VBa2O4 (space group I4/mmm)
functional: SevenNet-l3i5 (machine-learned potential)
bulk modulus: 77 GPa

PdMnTe2 (space group R3m)
functional: HSE06 hybrid DFT
theoretical band gap: 0.00 eV

Ag8Sc (space group I4/mmm), (110) face, 18.3 Å thick film
functional: r2SCAN meta-GGA
surface energy: 0.94 J/m2

In2CuS2Se2 (space group C2)
functional: HSE06 hybrid DFT
density of states within about 0.4 eV of the Fermi level: 0.553 states/eV per atom